compound, symmetry, theory, SOC-induced valence-band spin splitting [meV], k-linear spin-splitting coefficient of the valence band [eV Å], SOC-induced conduction-band spin splitting [meV], SOC-induced spin-splitting parameter α (conduction band) [eV Å]
K3VMo3O13·2H2O, C2/m, r2SCAN + SOC, 0.00, 0.00, 0.00, 0.00
RbKZrBr6, P-31c, r2SCAN + SOC, 0.00, 0.00, 0.00, 0.00